We ran PBE+U on EuIr2B2 (#70) and found that its net spin moment is 1.4 Bohr magnetons per atom.
When Fe2CoPd (#47) is calculated with PBEsol, the net spin moment is 1.8 Bohr magnetons per atom.
When Ag7MnAs4 (P-42m) (at 1 GPa) is calculated with PBEsol, the net spin moment is 0.2 Bohr magnetons per atom.
We ran r²SCAN on Ca2Ni2SiO7 (#113) and found that its net spin moment is 0.0 Bohr magnetons per atom.
We ran LDA on RuNbO4 (#65) and found that its net spin moment is 0.1 Bohr magnetons per atom.
We ran r²SCAN on Ba2FeNbO6 (P4/mmm) (started as Amm2) and found that its net spin moment is 0.5 Bohr magnetons per atom.
When ordered VSSe0.5Te0.5 (#156) is calculated with PBE+D3(BJ), the net spin moment is 0.3 Bohr magnetons per atom.
When Li2NiTiS4 (P2/m) is calculated with PBE, the net spin moment is 0.1 Bohr magnetons per atom.
We ran PBE on CoIrNi2CuAl5 (Pm) and found that its net spin moment is 0.0 Bohr magnetons per atom.
When MnZnO2 (#26) (-3% biaxial strain in the (001) plane) is calculated with PBE, the net spin moment is 1.2 Bohr magnetons per atom.
We ran LDA on Bh CoPt (at 8 GPa) and found that its net spin moment is 1.1 Bohr magnetons per atom. In the lab, CoPt (tetragonal, P4/mmm) at ambient pressure shows a saturation moment per atom of 1.18 μB (low temperature).
When Ba2FeTaO6 (#225) is calculated with optB88-vdW, the net spin moment is 0.5 Bohr magnetons per atom.
When MoTiCr2N4 (#10) (on the lattice of HfTiCr2N4) is calculated with PBEsol, the net spin moment is 0.5 Bohr magnetons per atom.
We ran r²SCAN on CsRb2Co2F9 (#194) and found that its net spin moment is 0.6 Bohr magnetons per atom.
When La2Co3Ni9P7 (#174) is calculated with PBE, the net spin moment is 0.0 Bohr magnetons per atom.
When Cr2ZrO5 (#63) is calculated with PBE+U, the net spin moment is 0.8 Bohr magnetons per atom.